Simulation summary

| crystal | symmetry | system | functional | remark | result |
|---|---|---|---|---|---|
| first transition state in the aqueous cleavage of the Si-N bond of Si(OSiH3)2(NH2)-NHSiH3 (a cluster model of silicon oxynitride) by HF2⁻ with NH4⁺ | - | 3 further explicit waters, etchant at 1 mol/L, its parts already together, associative path; at this point: Si-F forms | B3LYP-D4/C-PCM | - | Si-N distance (bond to the leaving group) 1.690 Å; magnitude of the imaginary frequency 88 cm-1; Si-F distance (forming bond) 2.418 Å; angle between the forming bond and the bond to the leaving group 79 degrees |
| gaseous OsO3(OH)F | - | - | ωB97X-D3(BJ) | - | dipole moment 0.75 D |
| In2O3 in the amorphous phase | - | O atom (bonded to 4 In; 2.91 Å from the defect) at interstitial H (charge -1; as a hydroxyl; nearest metals In at 2.6 Å, In at 2.7 Å, In at 2.7 Å, In at 2.9 Å and In at 2.9 Å) | HSE06 on r²SCAN geometries | such values missed their lab check; a learned potential made the glass; metals trap two of the electrons, and in HSE06 such forms are almost never as stable as charge +1; includes a lasting rearrangement of the glass | quadrupole coupling C_Q of ¹⁷O -3.30 MHz |
| GaP | - | gallium–phosphorus divacancy (Va_Ga–Va_P), charge -2, atom: Ga with 3 P at 2.41 to 2.49 Å and 1 Ga at 2.96 Å, 2.0 Å from the defect | HSE06 ΔSCF on r²SCAN geometries | such values missed their lab check, which had only other elements; one k-point can split like atoms by about 0.3 eV | core-level Ga 2p binding-energy shift (relative to the perfect crystal) -0.62 eV |
| the reaction Si3H8* → SiH3SiH2SiH2* + H* on Si-terminated tetragonal WSi2(112) precovered with 14.5 Si per nm² | - | 1.24 nm² cell | rev-vdW-DF2 | this method missed its lab check on clean surfaces' barriers; the surface itself rearranges; the layer rearranges into a lower form than its reference; an adsorbed state may be short-lived; the barrier may be far too high, as the path may not begin at the reactant's lowest pose; the search may have missed a lower arrangement of the layer | activation barrier from the adsorbed reactant 0.63 eV |
| exchange reaction GaHF2(g) + SiH4(g) → GaH2F(g) + SiH3F(g) | - | - | ωB97X-D3(BJ) | - | activation entropy at 298 K and 1 bar (from separated reactants, singlet path) -138.2 J/(mol K); zero-point contribution to the activation enthalpy (from separated reactants, singlet path) 8.0 kJ/mol |
| the reactant complex of the gas-phase abstraction Ru(CH2CHCHCH2)(PhEt) + NH2 → Ru(cyclo[C(CHCH3)CHCHCHCHCH])(CH2CHCHCH2) + NH3 | - | doublet; PhEt: ethylbenzene | ωB97X-D3(BJ) | - | C-H distance (bond that the reaction breaks) 1.10 Å; C-H Mayer bond order (bond that the reaction breaks) 0.94; N-H distance (bond that the reaction forms) 2.71 Å; N-H Mayer bond order (bond that the reaction forms) 0.00 |
| Si2CN4 | Aea2 | Cr on C's site | r²SCAN with HSE06 band edges | the carriers may be the host's own; a charge may not be stable; this method missed its lab check | lowest stable charge -3 e |